rev-vdW-DF2+U predicts that monoclinic CdMnSe2 [Cm, monoclinic] has a magnetization M of 0.00 μ_B/atom.

DFT (PBEsol) predicts that cubic NbWCo4 [F-43m, cubic] (+1.5% [001] uniaxial strain) (remark: doubtful) has a magnetization M of 0.15 μ_B/atom.